According to r2SCAN, K3TaSeTe3 (R3m) (+0.5% uniaxial strain along [0001]) has a volume of 38.2 Å³/atom.
According to r2SCAN, monoclinic TiLi2Na2S2O2 (C2/m, #12) (at 16 GPa) has a volume of 11.5 Å³/atom.